vacant O site in low-density amorphous InGaZnO<sub>4</sub> (mass density 5.53 g/cm³), realization no. 4 of the 168-atom cell by r2SCAN + transition-state theory (remark: a learned potential made the glass; not checked against measurements; corrected for the glass's own relaxation) → log10 D<sub>eff</sub> [cm²/s] (T = 100 °C, E<sub>F</sub> = CBM, trapping at q = 0) -18.1, log10 D<sub>eff</sub> [cm²/s] (T = 200 °C, E<sub>F</sub> = CBM, trapping at q = 0) -14.4, log10 D<sub>eff</sub> [cm²/s] (T = 300 °C, E<sub>F</sub> = CBM, trapping at q = 0) -12.0, log10 D<sub>eff</sub> [cm²/s] (T = 400 °C, E<sub>F</sub> = CBM, trapping at q = 0) -10.3
oxygen vacancy in amorphous gallium–zinc oxide (Ga:Zn atomic ratio 1:5), realization no. 7 of the 150-atom cell by HSE06 + transition-state theory with r2SCAN prefactors (remark: a learned potential made the glass; not checked against measurements; corrected for the glass's own relaxation) → log10 D<sub>eff</sub> [cm²/s] (T = 100 °C, E<sub>F</sub> = CBM, trapping at q = 0) -21.2, log10 D<sub>eff</sub> [cm²/s] (T = 200 °C, E<sub>F</sub> = CBM, trapping at q = 0) -17.1, log10 D<sub>eff</sub> [cm²/s] (T = 300 °C, E<sub>F</sub> = CBM, trapping at q = 0) -14.3, log10 D<sub>eff</sub> [cm²/s] (T = 400 °C, E<sub>F</sub> = CBM, trapping at q = 0) -12.4
oxygen vacancy in amorphous indium–zinc oxide (In:Zn atomic ratio 1:2), realization no. 6 of the 156-atom cell by HISS + transition-state theory with r2SCAN prefactors (remark: a learned potential made the glass; not checked against measurements; the highest saddle's energy is only estimated) → common logarithm of the defect's diffusion coefficient in cm² s⁻¹, charge state +2, 100 °C -20.9, common logarithm of the defect's diffusion coefficient in cm² s⁻¹, charge state +2, 200 °C -16.3, common logarithm of the defect's diffusion coefficient in cm² s⁻¹, charge state +2, 300 °C -13.4, common logarithm of the defect's diffusion coefficient in cm² s⁻¹, charge state +2, 400 °C -11.3
hydrogen interstitial defect in amorphous In-Ga-Zn oxide of metal composition In:Ga:Zn = 1:4:1, realization no. 4 of the 174-atom cell by HSE06 (relaxed in HSE06) + transition-state theory with r2SCAN prefactors (remark: a learned potential made the glass; the activation energy is too high, to judge by measurements) → common logarithm of the defect's diffusion coefficient in cm² s⁻¹, charge state +1, 100 °C -22.8, common logarithm of the defect's diffusion coefficient in cm² s⁻¹, charge state +1, 200 °C -18.4, common logarithm of the defect's diffusion coefficient in cm² s⁻¹, charge state +1, 300 °C -15.4, common logarithm of the defect's diffusion coefficient in cm² s⁻¹, charge state +1, 400 °C -13.4
H interstitial in amorphous Ga-Zn-O (Ga:Zn = 1:2), sample average by DD-PBE0 + transition-state theory with r2SCAN prefactors (remark: a learned potential made the glass; the activation energy is too high, to judge by measurements) → common logarithm of the defect's diffusion coefficient in cm² s⁻¹, charge state +1, 100 °C -19.8, common logarithm of the defect's diffusion coefficient in cm² s⁻¹, charge state +1, 200 °C -15.9, common logarithm of the defect's diffusion coefficient in cm² s⁻¹, charge state +1, 300 °C -13.4, common logarithm of the defect's diffusion coefficient in cm² s⁻¹, charge state +1, 400 °C -11.6
hydrogen interstitial defect in amorphous In-Ga-Zn oxide of metal composition In:Ga:Zn = 1:1:2, sample average by HSE06 + transition-state theory with r2SCAN prefactors (remark: a learned potential made the glass; the activation energy is too high, to judge by measurements) → common logarithm of the defect's diffusion coefficient in cm² s⁻¹, charge state +1, 100 °C -17.9, common logarithm of the defect's diffusion coefficient in cm² s⁻¹, charge state +1, 200 °C -14.4, common logarithm of the defect's diffusion coefficient in cm² s⁻¹, charge state +1, 300 °C -12.2, common logarithm of the defect's diffusion coefficient in cm² s⁻¹, charge state +1, 400 °C -10.7